DFT results

| crystal | space group | case | theory | result | lab value |
|---|---|---|---|---|---|
| monoclinic Zr₅O₃ | C2, #5 | - | r²SCAN | calculated density 6.66 g/cc; E_hull (compound itself excluded from the hull) 22 meV/atom; cohesive energy 6.81 eV/atom; DOS at the Fermi level 0.26 per eV per atom | - |
| monoclinic Al₃CO₂ | P2₁/c, #14 | - | r²SCAN | calculated density 2.74 g/cc; E_hull (compound itself excluded from the hull) 44 meV/atom; cohesive energy 5.89 eV/atom | - |
| orthorhombic MoSiO₅ | Pnma, #62 | - | r²SCAN+rVV10 | calculated density 3.79 g/cc; E_hull (compound itself excluded from the hull) 69 meV/atom; cohesive energy 6.02 eV/atom | - |
| Hf4NiB | P2/m | - | r²SCAN | calculated density 12.58 g/cc; E_hull (compound itself excluded from the hull) 108 meV/atom; cohesive energy 6.37 eV/atom; DOS at the Fermi level 0.80 per eV per atom | - |
| LaHfNbO5 | Cmc21 | - | r²SCAN | calculated density 7.49 g/cc; E_hull (compound itself excluded from the hull) 44 meV/atom; cohesive energy 7.31 eV/atom | - |
| orthorhombic LaMoGa | Pmmn, #59 | - | r²SCAN | calculated density 7.03 g/cc; E_hull (compound itself excluded from the hull) 28 meV/atom; cohesive energy 4.57 eV/atom; DOS at the Fermi level 0.57 per eV per atom | - |
| hexagonal VMoN₂ | P6₃/mmc, #194 | NSP calculation | r²SCAN | calculated density 7.88 g/cc; cohesive energy 5.90 eV/atom; DOS at the Fermi level 0.27 per eV per atom | - |
| FeCoRu2As8 | P2/m | - | r²SCAN | calculated density 7.88 g/cc; E_hull (compound itself excluded from the hull) 10 meV/atom; cohesive energy 4.07 eV/atom; DOS at the Fermi level 0.06 per eV per atom | - |
| rhombohedral La₃Hf₄N₃ | R3̄m, #166 | - | r²SCAN | calculated density 9.79 g/cc; E_hull (compound itself excluded from the hull) 137 meV/atom; cohesive energy 6.21 eV/atom; DOS at the Fermi level 0.61 per eV per atom | - |
| theta-Al2O3 | C2/m | no spin | r²SCAN | calculated density 3.62 g/cc; cohesive energy 6.43 eV/atom | Al2O3 (phase not stated): cohesive energy 3077 kJ/mol (298 K, atomisation enthalpy at 25 C, from thermochemical cycle); Al2O3 (θ, C2/m): density 3.6 g/cm³ (approximate value) |
| monoclinic RhVS₄ | P2/c, #13 | - | r²SCAN+rVV10 | calculated density 4.28 g/cc; E_hull (compound itself excluded from the hull) 78 meV/atom; cohesive energy 4.60 eV/atom | - |
| monoclinic MnVSe₃F | C2/m, #12 | - | r²SCAN+rVV10 | calculated density 5.24 g/cc; E_hull (compound itself excluded from the hull) 46 meV/atom; cohesive energy 4.21 eV/atom; DOS at the Fermi level 0.32 per eV per atom | - |
| AlTa3N6 | Cmcm | - | r²SCAN | calculated density 8.95 g/cc; E_hull (compound itself excluded from the hull) 119 meV/atom; cohesive energy 6.85 eV/atom | - |
| Fe3CoAl4 | Cmmm | - | r²SCAN | calculated density 5.67 g/cc; E_hull (compound itself excluded from the hull) 41 meV/atom; cohesive energy 4.41 eV/atom; DOS at the Fermi level 0.21 per eV per atom | - |
| monoclinic Ru₃As₂ | C2/m, #12 | - | r²SCAN+rVV10 | calculated density 10.34 g/cc; E_hull (compound itself excluded from the hull) 142 meV/atom; cohesive energy 5.38 eV/atom; DOS at the Fermi level 0.72 per eV per atom | - |
| Zr3Ti2Mn3 | C2 | no spin | r²SCAN | calculated density 6.78 g/cc; cohesive energy 4.44 eV/atom; DOS at the Fermi level 1.029 per eV per atom | - |